First-principles data

Q: What does r2SCAN meta-GGA give for titanium at the sigma-3 (110) CSL twist boundary of body-centred cubic Mo (solute on the roomiest Mo site, 0.84 nm² of boundary per solute atom) (remark: this method missed its lab check)?
A: The segregation energy relative to a substitutional site in bulk Mo (negative = favorable segregation) is 0.19 eV.